| formula | space group | case | functional | remark | result | experimental value |
|---|---|---|---|---|---|---|
| bare (100) face of TiN | - | reaction Mo(PhEt)2 → C16H19Mo* + H* (by C-H scission, on the surface's metal atoms; Mo(PhEt)2 = bis(ethylbenzene)molybdenum) at a full inhibitor layer of aniline (bound by aniline → C6H6N* + ½ H2; 4.5 per nm²), less one molecule per cell,, 1.78 nm² cell | optB88-vdW//r²SCAN+rVV10 | not checked against measurements; other bonds change too | reaction barrier from the adsorbed state 1.80 eV | - |
| HCO(ads) → CH(ads) + O(ads) on Si-terminated tetragonal WSi2(112) | - | - | rev-vdW-DF2 | this method missed its lab check | transition-state energy relative to the adsorbed reactant 0.83 eV | - |
| *CCCH2CH(O)O → *CCCHCH(O)O + *H over W(110) | - | - | harmonic transition-state theory on rev-vdW-DF2 | this method missed its lab check on barriers | log10(k_1/s⁻¹), forward step, T = 200 °C 4.0; log10(k_1/s⁻¹), forward step, T = 300 °C 5.6; log10(k_1/s⁻¹), forward step, T = 400 °C 6.7; base-10 logarithm of the per-site reverse rate constant in s⁻¹ at 300 °C and unit coverages 5.7 | - |
| P2O5-SiO2 glass with an atomic ratio Si:P of 8:1 (model composition Si32P4O74) | - | reaction Si-O + HF → Si-F + H-O of one molecule with one Si-O bond, at one 1.6 Å bond picked as typical, with the attacked Si bonded to 4 O, and the leaving O to 2 Si at an angle of 156° to the bond, before the molecule comes | r²SCAN+rVV10 | the glass is a bond-switching model | Bader effective charge of the Si being attacked 3.28 e; Bader charge q(O) of the leaving atom -1.64 e | - |
| an isolated pair of neutral Si and Hg atoms | - | lowest electronic state found, relative to the separate atoms | scalar-relativistic CCSD(T) | not checked against measurements | interaction energy at a separation of 1.1 Å 85.70 eV; interaction energy at a separation of 1.2 Å 55.20 eV; interaction energy at a separation of 1.3 Å 35.97 eV; interaction energy at a separation of 1.4 Å 23.55 eV; interaction energy at a separation of 1.5 Å 15.37 eV; interaction energy at a separation of 1.6 Å 9.913 eV | - |
| reaction WH2F4(g) + e⁻ → WH2F3⁻(g) + F(g) | - | - | PBE0-D3(BJ)//ωB97X-D3(BJ) | not checked against measurements; a ground state's spin is unsure | thermochemical threshold E_th(0 K) 2.73 eV | - |
| body-centred cubic Mo(110) / melt-quenched Mo2O5 / body-centred cubic Mo(110) structure with a Mo2O5 thickness near 7 Å | - | the lowest in energy of 3 small samples, listed from the bottom up, close-packed rows parallel | r2SCAN | a learned potential made the glass; the film has reacted with the leads | mean Bader net charge q of the O atoms in the interfacial layer -1.13 e; mean Bader net charge q of the Mo atoms in the interfacial layer 1.62 e | - |
| V_O defect in amorphous In-Zn oxide, In/Zn = 1/3 | - | mean over sites | HISS | a learned potential made the glass; not checked against measurements; leaves out sites that trap nothing, so probably too deep for the whole film; some of its traps are shallow in r2SCAN, and may ionise in a larger cell | E_CBM - E(2+/0) -0.04 eV; position of the +2/0 charge-state transition below the conduction band bottom, once each charge state has taken any downhill hop -0.16 eV; E_c − E_t(+2/0), both charges kept at one site 0.13 eV | - |
| cubic RuAl intermetallic | Pm-3m | freestanding 1.9 nm thick membrane with (110) surface orientation, made, 9 atomic layers, with 7.9 H atoms/nm² adsorbed in an ordered layer on the top face | r2SCAN | this method missed its lab check on elements' work functions | average work function of the top and bottom surfaces 4.86 eV | - |
| gas-phase reaction CuCl(py) → CuCl + pyridine | - | py: pyridine | CCSD(T)//PBE0-D3(BJ) | - | bond dissociation enthalpy, ΔH_298 206.1 kJ mol⁻¹ | - |
| Ge | - | point defect Co_Ge, net spin 2 μB at charge -1 and 3 μB at charge -2 | HSE06 | this level is far from its measurements | E(-/2-) - E_VBM 0.30 eV; E_CBM - E(-/2-) 0.49 eV | Ge (Fd-3m): defect level above the valence band = 0.25 eV (for Co, acceptor, second of three levels), defect level below the conduction band = 0.31 eV (for Co, double acceptor, doubly charged A2-, resistivity) |
| HNMe2 adsorbed on Si(100)-(2×1), with one NH2 and one H on each dimer, and every NH2 on the same side of the row | - | coverage 0.85 per nm², intact | HSE06-D3//r²SCAN+rVV10 | not checked against measurements | binding energy to the surface (negative if bound) -0.53 eV | - |
| clean surface of InGaZnO4 in the amorphous phase | - | Cl atom (bonded to Si; Cl-Si 2.12 Å; one of 3 alike) of intact adsorbed Si2Cl6, coverage 0.86 per nm² | HSE06 ΔSCF on r²SCAN+rVV10 geometries | its lab check passed, but had no case like this; one small patch, and a learned potential made the glass; at best metastable, as a reacted form is lower | Cl 2p3/2 XPS peak position on a binding-energy scale zeroed at the adsorbate-free surface's vacuum level and calibrated with one measured line 205.01 eV | - |
| second transition state in the aqueous cleavage of the Si-Si bond of Si(SiH3)(OH)2-SiH3 (a cluster model of silicon) by OH⁻ | - | 3 further explicit waters, etchant at 1 mol/L, associative path; at this point: Si-Si breaks | B3LYP-D4/C-PCM | - | length of the Si–Si bond to the leaving group 2.676 Å; imaginary frequency (absolute value) 67 cm-1 | - |
| monoclinic ZrO2 | - | point defect As_O, charge +1, on the O site with 3 Zr at 2.05 to 2.16 Å | r2SCAN | such values missed their lab check, which had only other elements | initial-state Zr 3d core-level binding-energy shift relative to the perfect crystal (single atom 2.4 Å from the defect center, lower value of the 2 inequivalent sites at that distance) -0.24 eV; Zr 3d BE shift vs. defect-free bulk in the initial-state approximation (single atom 2.4 Å from the defect centre, higher-valued of 2 environments at this distance) -0.09 eV; Zr 3d XPS binding energy shift from the pristine host (initial-state approximation, one atom 2.5 Å away from the defect center) 0.39 eV; Zr 3d XPS binding energy shift from the pristine host (initial-state approximation, one atom 3.2 Å away from the defect center) 0.02 eV; Zr 3d XPS binding energy shift from the pristine host (initial-state approximation, one atom 4.4 Å away from the defect center) 0.34 eV | - |
| gaseous SeH(SiH3) | - | name: hydrido(silyl)selenium | ωB97X-D3(BJ) | - | zero-point vibrational energy (ZPVE) 0.906 eV; lowest harmonic vibrational frequency 172 cm-1; max. harmonic vib. freq. 2490 cm-1 | - |